1. TiSi₂ [Cmcm, #63], Ge at the Ti position, chemical-potential range limited by precipitation of the pure elements or by vacancies forming spontaneously, without other compounds as competing phases: PBEsol on r²SCAN geometries (remark: not checked against measurements) Ge impurity formation energy in the Ti-rich limit, referenced to bulk Ge 4.85 eV, Ge impurity formation energy in the Si-rich limit, referenced to bulk Ge 2.83 eV
2. fluorinated α-Al₂O₃(11̄02) surface with terminal and bridging F densities of 8.2 and 8.2 per nm², surface F atom (bonded to 2 Al; 0.1 Å below the adsorbate-free surface's top heavy atom) beside reacted HfCl4 (split into Cl3Hf (on F) and Cl (on Al)), 0.82 nm⁻² coverage: PBEsol ΔSCF on r²SCAN+rVV10 geometries (remark: its lab check passed, but had no case like this; the surface is metastable, as it has a lower form; other products may be lower) EB(F 1s) (adsorbate-free surface E_vac = 0, calibrated to one experimental line) 696.37 eV
3. YCl₃ + Si₂Cl₆ → Y(SiCl₃)Cl₂ + SiCl₄ (silylation, gas phase): PW6B95-D3(BJ)//ωB97X-D3(BJ) (remark: not checked against measurements; the saddle lies below the separated products) enthalpy barrier at 298 K with respect to the free reactants on the singlet potential energy surface 39.6 kJ mol⁻¹
4. hexagonal La₂O₃(0001), originally bare, with an adsorbed HF density of 7.5 nm⁻², 1.20 nm² supercell: r²SCAN+rVV10 (remark: a rebuilt layer, which a real surface needn't reach) ΔV_vac relative to the unmodified surface, referenced to the bulk-like potential in the slab interior -2.14 eV
5. Ni₃Si [Pm3̄m, #221], vacancy-mediated Ga diffusion, substitutional on the Ni site, paired with a Ni vacancy, chemical potentials limited by the elemental phases or spontaneous vacancy formation, competing compounds neglected: optB86b-vdW on r²SCAN geometries (remark: the same calculation in r2SCAN missed its lab check; an upper bound; diffusion in real samples may be far faster) activation energy for diffusion including vacancy formation in the nickel-rich limit 2.31 eV, activation energy for diffusion including vacancy formation in the silicon-rich limit 1.71 eV
6. polar orthorhombic (Pca21) ZrO2 with Sn on 6.25% of the cation sites, (001) film at +2% biaxial strain, one quasi-random Zr30Sn2O64 cell: HSE06 on r²SCAN+rVV10 geometries (remark: not checked against measurements) calculated energy gap (counting any defect levels) 5.32 eV
7. perovskite BaZrO₃ supercell of 8 formula units with 1 Zr replaced by Ga and another 1 by Ta, minimum-energy arrangement found, unstressed, SG P4/m, axes of the pseudocubic cell labeled a ≤ b ≤ c, single domain, T = 0 K, fixed strain: PBEsol (remark: not checked against measurements) effective k value along c over ±1 MV/cm 53.9, polarization change ΔP along c under an applied field of 1 MV/cm 4.68 μC cm⁻², c-axis energy storage density (ESD) at 1 MV/cm 2.31 J/cm³
8. amorphous In-Ga-Zn oxide (In:Ga:Zn = 2:1:2), random atom, defect-free: r²SCAN ΔSCF (remark: not checked against measurements; a learned potential made the glass) average O 1s binding energy of the 3 sites bonded to 2 In and 2 Ga minus the average for O in the defect-free film 0.24 eV, mean O 1s core-level binding-energy shift over the 5 sites bonded to 2 In, 1 Ga and 1 Zn (relative to the O mean in the defect-free film) 0.10 eV, average O 1s binding energy of the 8 sites bonded to 2 In and 2 Zn minus the average for O in the defect-free film -0.09 eV, average O 1s binding energy of the 7 sites bonded to 3 In and 1 Zn minus the average for O in the defect-free film -0.07 eV, mean O 1s core-level binding-energy shift over the 6 sites bonded to 1 In, 1 Ga and 1 Zn (relative to the O mean in the defect-free film) -0.15 eV, mean O 1s core-level binding-energy shift over the 3 sites bonded to 1 In, 1 Ga and 2 Zn (relative to the O mean in the defect-free film) 0.14 eV
9. amorphous InGaZnO4 with 6.9 OH per nm², band of the bend of OH bonded to Ga (the lower in wavenumber of 2 such; one mode per cell) at the reacting site before the step O-H* + MoO2Cl2 → O-MoO2Cl* + HCl, 1.2 nm² cell: PBEsol (remark: such values missed their lab check in r2SCAN+rVV10; one small patch, and a learned potential made the glass) ω_harm 813 1/cm
10. interstitial O near the interface of amorphous Al2O3 on amorphous InGa3Zn2O8, 6.9 Å into the amorphous InGa3Zn2O8 from interface 2, bonded to 2 O at charge +2, bonded to 1 Ga + 2 In at charge -2: HISS (remark: one site in one model; includes a wider rearrangement of the stack; the defect moves or rebonds away from this site; its depth differs with its charge; the same calculation in HSE06 missed its lab check) Et − Ev (0/-2), a-InGa₃Zn₂O₈ 2.25 eV
11. clean (111) surface of copper, intact adsorbed HNEt2, 1.14 nm⁻² coverage: r²SCAN on r²SCAN+rVV10 geometries work function Φ of the adsorbate/substrate system 3.57 eV
12. an O vacancy with added N near the interface of Al2O3 on As-terminated In0.5Ga0.5As(001), 1.0 Å into the amorphous Al2O3 from interface 1, the upper As-terminated (001) face of In0.5Ga0.5As against Al2O3: HSE06 (remark: one site in one model; this method missed its lab check) A_iso(75As) of the atom with the highest spin population, q = 0 -20.7 MHz